compound & symmetry & method & calculated band gap [eV] \\
\hline
monoclinic K2ThSnSe2S2 & P2/m & HLE17 & 1.62 \\
tetragonal MnCuZn6 & P4/mmm & HISS & 0.00 \\